Calculated properties

formula  symmetry  system  method  remark  result  lab value
Ta4InC2As  P-6m2  P substituting for As, 1 in 4  DFT-r2SCAN  -  density of states within about 0.4 eV of the Fermi level 0.358 states/eV per atom  -
rock-salt SnAs  Fm-3m  neutral As vacancy, 32-atom cell  DFT-r2SCAN  -  density of states within about 0.4 eV of the Fermi level 0.388 states/eV per atom  -
cubic CaLaPdAu (110)  No. 216  12.7 Å film  SevenNet-0 (machine-learned potential)  -  surface energy 0.44 J/m²  -
tetragonal ScRu2P2  No. 139  neutral interstitial Ar atom, 25-atom cell, from the pure elements  optB86b-vdW  doubtful: it includes the strain energy of another functional's geometry  formation energy 8.56 eV  -
fluorite CaF2  -  Pb atom occupying a Ca lattice site, 1 in 16  DFT (LDA)  doubtful: it includes the strain energy of another functional's geometry  substitution energy 5.20 eV  -
Nb6Mo  C2/m  (100) surface, 15.3 Å film  DFT-r2SCAN  -  work function 3.92 eV  -
rhombohedral Ca3Cu7Zn2  No. 166  -  N12  -  formation energy -0.09 eV per atom  -
RhPt2Zn  Cmmm  neutral Zn-on-Pt antisite, 32-atom cell  WC  -  density of states within about 0.4 eV of the Fermi level 0.750 states/eV per atom  -
monoclinic MgWO4  No. 15  two-dimensional (2D) nanosheet, 2 layers  OFR2  -  calculated smallest direct gap 4.121 eV  bulk MgWO4 (wolframite, P2/c): band gap 4.06 eV (direct, optical absorption)
cubic Nb4SbSe8 (001)  No. 216  5.3 Å film  DFT-r2SCAN  -  work function 4.98 eV  -
monoclinic ordered Rb0.5K0.5BiO2  No. 5  -  DFT-PBEsol  -  formation energy -1.39 eV per atom  -
Ni2PtF8  C2/m  (110) surface, 10.8 Å film  DFT-PBEsol  not the ground state  largest spin moment on one atom 1.639 μB  -
Si5C7  Pm  neutral C vacancy (site 5 of 7), 24-atom cell, Si-rich  DFT-PBEsol  -  formation energy 1.73 eV  -
trigonal FeCo3Pd2  No. 164  -  DFT-PBEsol  -  density of states within about 0.2 eV of the Fermi level 1.103 states/eV per atom; spin polarisation near the Fermi level -70.10 %; largest spin moment on one atom 2.580 μB  -
rhombohedral KClF6 (11-20)  No. 148  7.5 Å film  TASK  -  ionization energy 8.43 eV  -
D019 WCo3  No. 194  -  r2SCAN+rVV10  -  density of states within about 0.4 eV of the Fermi level 0.599 states/eV per atom; spin polarisation near the Fermi level -1.37 %; largest spin moment on one atom 0.745 μB  -
HfSe3  -  two-dimensional (2D) nanosheet  DFT-r2SCAN  -  electron affinity 4.78 eV  -
A15 W  -  substitutional As (14-fold site), 1 in 32  DFT-PBEsol  -  lattice constant a 5.028 Å; mean distance from the doped site to its 14 nearest neighbours 2.930 Å; change in volume per atom -0.262 %  -
monoclinic SrCa4MgO6  No. 12  -  DFT-PBEsol  doubtful  electron effective mass 0.58 electron masses  -
hexagonal Pt2Pd7 (10-10)  No. 189  13.1 Å film  HISS  -  density of states within about 0.2 eV of the Fermi level 0.907 states/eV per atom  -
tetragonal Pd4Au3Sn  No. 139  -  PET-OMAD-S (machine-learned potential)  -  lowest optical phonon at the zone centre (negative if imaginary) 86.31 cm⁻¹  -
cubic Rh2NiAl (110)  No. 225  4.2 Å film  DFT-HSE06  -  work function 4.74 eV  -
orthorhombic Ru3NiAl6  No. 38  neutral Al vacancy (site 1 of 6), 30-atom cell  DFT-r2SCAN  doubtful: the average over energy may be far from the value at the Fermi level itself, and can even change the other way  density of states within about 0.4 eV of the Fermi level 0.323 states/eV per atom  -
monoclinic HfSSe  No. 8  -  rVV10  -  volume 24.3 Å³ per atom  -
tetragonal Fe2Pd9Ni  No. 123  neutral Ni vacancy, 48-atom cell  DFT-PBEsol  -  density of states within about 0.4 eV of the Fermi level 1.089 states/eV per atom; spin polarisation near the Fermi level -35.53 %; largest spin moment on one atom 3.300 μB  -
tetragonal Cs3TaO4 (100)  No. 121  12.2 Å film  DFT-r2SCAN  -  surface energy 0.23 J/m²  -
tetragonal ordered In0.5Al0.5S  No. 140  -  PET-MAD-S 1.6 (machine-learned potential)  without LO-TO splitting  highest zone-center phonon 516 cm⁻¹  -
rhombohedral Zr2TiVN4  No. 160  -  DFT-r2SCAN  -  lattice constant a 3.113 Å; lattice constant c 30.17 Å  -
tetragonal Sr2MgIn2  No. 127  -  HISS  -  calculated band gap 0.00 eV  -
Y5PtAu4  P4/mmm  (101) surface, 10.4 Å film  DFT-r2SCAN  -  work function 3.58 eV  -
triclinic ordered In0.125Ga0.625Al0.25Sb  No. 1  neutral antisite Ga on the Al sublattice (site 1 of 2), 32-atom cell, from the pure elements  vdW-DF3-opt2  doubtful: it includes the strain energy of another functional's geometry  formation energy 0.10 eV  -
tetragonal MgScIrPt  No. 99  Cd atom occupying a Mg lattice site, 1 in 8  rev-vdW-DF2  doubtful: it includes the strain energy of another functional's geometry  substitution energy 1.15 eV  -